Computed values

Crystal & Space group & Theory & θD from elastic constants [K] \\
\hline
LiNbTeO6 & R3 & PBEsol & 621.1 \\
monoclinic Hf4TaNbC6 & C2/m & PBEsol & 591.5 \\
monoclinic Sc6Lu2InS3 & C2/m & PBEsol & 297.9 \\
orthorhombic La3LuS4 & Cmmm & PBEsol & 302.9 \\